Computed values

We ran rev-vdW-DF2//r2SCAN+rVV10 on the reaction [C4H7O2]* + Mo(CO)6 → [C4H7O2]Mo(CO)5* + CO at a full inhibitor layer of butanoic acid (bound by nPrCOOH + OH* → C4H7O2* + H2O; 3.4 per nm²), less one molecule per cell, on amorphous SiO2 with 4.1 OH per nm² (1.45 nm² cell) (remark: not checked against measurements; a higher saddle may lie on the way; an unconfirmed saddle; one patch of a glass that a learned potential made; the slab has a lower form) and found that its transition-state energy (relative to the separated reactants) is 0.66 eV and its activation barrier (from the adsorbed state) is 1.28 eV.
We ran r2SCAN+rVV10 on the reaction O-H* + HfI4 → O-HfI3* + HI at a full inhibitor layer of bis(dimethylamino)dimethylsilane (bound by SiMe2(NMe2)2 + H* → SiC4H12N* + C2H7N; 1.7 per nm²), less one molecule per cell, on amorphous HfO2 with 6.7 OH per nm² (1.19 nm² cell) (remark: not checked against measurements; from a constrained structure, not a true saddle; one patch of a glass that a learned potential made; the top may be a constrained point on the way into the layer) and found that its transition-state energy (relative to the separated reactants) is -1.15 eV and its shift of the transition-state energy by the inhibitor (inhibited less uninhibited surface, each at its best site) is 0.99 eV.
We ran rev-vdW-DF2//r2SCAN+rVV10 on the reaction [C2H5O]* + Ru(dmbd)(CO)3 → [C2H5O]Ru(dmbd)(CO)2* + CO (Ru(dmbd)(CO)3 = tricarbonyl(2,3-dimethylbutadiene)ruthenium) at a full inhibitor layer of ethanol (bound by EtOH → C2H5O* + ½ H2; 6.7 per nm²) on bare TiN(100) (1.78 nm² cell) (remark: not checked against measurements; from a constrained structure, not a true saddle) and found that its transition-state energy (relative to the separated reactants) is 5.39 eV and its activation barrier (from the adsorbed state) is 5.77 eV.
When the reaction [C4H9S]* + Hf(NEtMe)4 → NEtMe* + [C4H9S]Hf(NEtMe)3* (Hf(NEtMe)4 = tetrakis(ethylmethylamido)hafnium) at a full inhibitor layer of butanethiol (bound by BuSH → C4H9S* + ½ H2; 6.1 per nm²), less one molecule per cell, on pristine Cu(111) (supercell area of 1.48 nm²) is calculated with optB88-vdW//r2SCAN+rVV10 (remark: not checked against measurements; a higher saddle may lie on the way; a surface atom is drawn up, over an unknown barrier; an inhibitor lifts off the surface, over an unknown barrier; an unconfirmed saddle), the transition-state energy (relative to the separated reactants) is 1.09 eV and the activation barrier (from the adsorbed state) is 2.02 eV.